* monoclinic FeCdBr$_4$ (space group C2/m, No. 12): DFT (LDA) density of states within about 0.2 eV of the Fermi level 0.975 states/eV per atom, spin polarisation near the Fermi level -100 %, largest spin moment on one atom 3.354 μB